Task: estimate the BEEF-vdW result for TaMo3S7Se (P3m1).
Answer: density of states N(E) averaged over approximately E_F ± 0.4 eV 0.198 states/eV per atom

Task: estimate the PBEsol result for P substituting for O in La5Sn3O (P63/mcm, hexagonal) (substitution level 1/4).
Answer: density of states N(E) averaged over approximately E_F ± 0.4 eV 0.734 states/eV per atom

Task: estimate the HSE06 result for AgPd11Cu4B2 (Pm, monoclinic) (long dopant–dopant distance) (remark: doubtful: the cells may differ in a second way, such as a distortion that only some of them made, so their differences needn't come from the stated change).
Answer: density of states N(E) averaged over approximately E_F ± 0.4 eV 0.263 states/eV per atom

Task: estimate the PBEsol result for ordered Sc3In0.25Al0.75 (P4/mmm, tetragonal).
Answer: density of states N(E) averaged over approximately E_F ± 0.4 eV 1.309 states/eV per atom

Q: What does r2SCAN give for Ba2Fe2OS2F2 (I4/mmm, tetragonal)?
A: The density of states N(E) averaged over approximately E_F ± 0.4 eV is 0.257 states/eV per atom, the spin polarisation in the vicinity of the Fermi level is -90.52 % and the maximum spin magnetic moment on a single atom is 3.463 Bohr magnetons.

Q: What does r2SCAN give for Ga substituting for B in RuB2 (Pmmn) (25% Ga)?
A: The density of states N(E) averaged over approximately E_F ± 0.4 eV is 0.277 states/eV per atom.

Q: What does HSE06 give for a neutral vacant Au site (site 1 of 2) in PdAu4In2 (Cmmm, orthorhombic) (calculated in a cell of 28 atoms)?
A: The density of states N(E) averaged over approximately E_F ± 0.4 eV is 0.309 states/eV per atom.

Q: What does r2SCAN give for BaMg2Ag4 (I4/mmm, tetragonal)?
A: The density of states N(E) averaged over approximately E_F ± 0.4 eV is 0.364 states/eV per atom.

In the lab, CuSO4 (Pnma) shows an ordered moment of 0.83 μB (for Cu, 4.2 K).
Task: estimate the PBEsol result for CuSO4 (P-42c, tetragonal).
Answer: density of states N(E) averaged over approximately E_F ± 0.4 eV 0.497 states/eV per atom, spin polarisation in the vicinity of the Fermi level -53.58 % and maximum spin magnetic moment on a single atom 0.583 Bohr magnetons

Q: What does r2SCAN give for a neutral Nb vacancy (site 1 of 2) in TaNbC2 (P-1) (32-atom cell)?
A: The density of states N(E) averaged over approximately E_F ± 0.4 eV is 0.297 states/eV per atom.

Q: What does vdW-DF2 give for neutral Zn on the In site (2-fold site) in Rh2ZnIn5 (P42/m, tetragonal) (calculated in a cell of 32 atoms)?
A: The density of states N(E) averaged over approximately E_F ± 0.4 eV is 0.337 states/eV per atom.

Task: estimate the r2SCAN result for BaInAuGe2 (I4mm, tetragonal).
Answer: density of states N(E) averaged over approximately E_F ± 0.4 eV 0.347 states/eV per atom

Task: estimate the r2SCAN result for Fe substituting for Mn in full-Heusler MnCo2Ge (substitution level 1/8).
Answer: density of states N(E) averaged over approximately E_F ± 0.4 eV 0.346 states/eV per atom, spin polarisation in the vicinity of the Fermi level 55.58 %, total spin moment per cell 41.08 Bohr magnetons and maximum spin magnetic moment on a single atom 3.282 Bohr magnetons

Task: estimate the PBEsol result for Nb5Mo5Si6 (P1).
Answer: density of states N(E) averaged over approximately E_F ± 0.4 eV 0.576 states/eV per atom

Task: estimate the rev-vdW-DF2 result for Mn substituting for Fe (next to 8 Fe) in Fe5Si3 (Im-3m, cubic) (10% Mn substitution).
Answer: density of states N(E) averaged over approximately E_F ± 0.4 eV 0.589 states/eV per atom, spin polarisation in the vicinity of the Fermi level 29.34 %, total spin moment per cell 6.873 Bohr magnetons and maximum spin magnetic moment on a single atom 2.507 Bohr magnetons

Task: estimate the HSE06 result for a neutral Sn vacancy in FeCoSn4 (I422) (24-atom cell).
Answer: density of states N(E) averaged over approximately E_F ± 0.4 eV 0.329 states/eV per atom, spin polarisation in the vicinity of the Fermi level -1.14 % and maximum spin magnetic moment on a single atom 2.979 Bohr magnetons